Calculated properties

1. O at the Σ3 (112)[1-10] symmetric tilt grain boundary in fcc Cu, one solute atom per 0.63 nm²: DFT-PBEsol (remark: only its sign in r2SCAN was checked against measurements) Rice-Wang change in cleavage work per impurity atom (negative when embrittling), impurity left in place on cleavage -1.32 eV
2. a-InGaZnO4, O atom (neighbours Ga at 1.90 Å (which has 4 O), Zn at 2.14 Å (4 O), In at 2.18 Å (4 O), Zn at 2.22 Å (4 O); 2.51 Å from the defect) at an O vacancy (charge +2; the missing O was bonded to 1 Ga and 3 Zn; nearest metals Zn at 2.1 Å, Zn at 2.1 Å, Ga at 2.1 Å, Zn at 2.3 Å and Ga at 3.1 Å), spectral broadening 1 eV, measured ZnO peak used as the energy calibration standard: r²SCAN with a full core hole (remark: such values missed their lab check; a learned potential made the glass) O K-edge absorption onset at a cross section of 0.25 Mb 531.88 eV, center of mass of the O K-edge XAS spectrum between 528 and 548 eV 538.06 eV, energy of the 1st of 3 peaks in the oxygen K-edge X-ray absorption spectrum 534.6 eV, E_peak (O K-edge XAS, 2nd of 3 peaks) 536.5 eV, position of the 3rd of 3 oxygen K-edge X-ray absorption peaks 543.2 eV
3. Si at the Σ9 (221)[1-10] symmetric tilt grain boundary in fcc Ir, 1.13 solute atoms per nm²: DFT-r2SCAN (remark: this method missed its lab check) segregation energy at the most stable site, relative to the most stable site in bulk Ir (negative = bound) -0.71 eV
4. MoI(a) → Mo(a) + I(a) dissociation step on the Si-terminated (112) facet of tetragonal MoSi2: rev-vdW-DF2 (remark: this method puts whole depositions too far uphill) reaction energy relative to isolated adsorbed species, without coadsorbate interactions 0.73 eV
5. vacancy-compensated Al-doped Hf0.75Zr0.25O2 (monoclinic, P21/c) with 12.5% Al on cation sites and 3.12% vacancies on O sites, stress-free, Hf21Zr7Al4O62 SQS supercell, one configuration: r²SCAN+rVV10 ECN(Al) 5.2, average first-shell bond length of Al 1.902 Å, ECN(Hf) 6.3, average first-shell bond length of Hf 2.105 Å, ECN(Zr) 6.4, average first-shell bond length of Zr 2.127 Å
6. Al in place of Hf at the 180° domain wall on (010) in polar orthorhombic (Pca21) Hf0.5Zr0.5O2, with the tetragonal pattern reversed and the polar layers in register, which is locally Pbca, cations ordered in planes that alternate along c, at +1% biaxial strain across the polar axis, charge -1, defect at (0, 0, 0) of the non-polar parent's cell, one defect per 53 Å² of wall, wall moving with oxygen crossing the cation plane: PBEsol on r²SCAN+rVV10 geometries (remark: not checked against measurements; uncorrected for its images' field, which can attract the wall) activation energy of the single wall step that crosses the defect, taken in the easier direction 0.620 eV, Ea for the wall step through the defect, harder direction 0.864 eV, highest overall energy barrier for domain-wall motion past the defect in the easier direction 1.040 eV, overall DW propagation barrier across the defect site (harder direction) 1.042 eV
7. non-polar orthorhombic (Pbcn) HfO2 with Ca on 6.25% of the cation sites and Mo on 6.25% of the cation sites, stress-free, one quasi-random Hf28Ca2Mo2O64 cell: HSE06 on r²SCAN+rVV10 geometries (remark: not checked against measurements) computed energy band gap (counting any defect levels) 3.55 eV
8. Si(001)-(2×1) with all other surface sites capped by Cl, reaction Si2H6(g) → Si2H5* + H* (dissociative adsorption) at the two atoms of one dimer (bare Si and bare Si), lateral cell area of 2.36 nm²: transition-state theory on HSE06-D3(BJ)//r²SCAN+rVV10 with a CCSD(T) cluster correction (remark: r2SCAN+rVV10 missed its lab check on barriers) log₁₀ of the first-order rate constant for reaction from the adsorbed state, in s⁻¹, at 800 °C 10.9, log₁₀ of the first-order rate constant for reaction from the adsorbed state, in s⁻¹, at 1000 °C 11.1
9. fluorinated wurtzite ZnO(10-10), with 11.9 F per nm², reaction Zn(CH3CN)* + CH3CN(g) → Zn(CH3CN)2* at a top Zn atom (originally bonded to 4 F and 1 O), 1.34 nm² cell: ωB97M-V//r²SCAN+rVV10 (remark: not checked against measurements; the surface is metastable, as it has a lower form) reaction energy ΔE for taking up the ligand -0.96 eV
10. surface reaction H2O* + I* → HI* + OH* on the Al-terminated (001) surface of θ-CuAl2: r²SCAN+rVV10//rev-vdW-DF2 (remark: not checked against measurements) reaction energy relative to isolated adsorbed species, without coadsorbate interactions 0.53 eV
11. unsupported 8-cation-layer (011) slab cleaved from ferroelectric o-HfO2 (Pca21), polar axis along c, 1 O replaced by NH on each surface per 37 Å² cell: one-shot HSE06 on r²SCAN+rVV10 orbitals and geometries (remark: not checked against measurements; it may have no barrier to the lower form; sensitive to the arrangement of H; only metastable; the k-mesh can miss a band edge) ionization potential of the positively poled surface 5.62 eV, ionization energy of the negative polar surface 6.90 eV, electron affinity of the positive polar surface 1.26 eV, EA (negative polar face) 2.55 eV, computed energy band gap (counting any surface states) 4.36 eV
12. Te-substituted Pca2₁ Hf0.5Zr0.5O2, 12.5% of cation sites, fully relaxed at zero stress, one Hf14Zr14Te4O64 special quasirandom structure, uniform switching path that exchanges the polar and spacer layers: DFT (LDA) (remark: not checked against measurements) energy difference between the reversed and initial states at fixed dopant positions 6.5 meV per formula unit, half the switched polarization along c 47.4 μC/cm2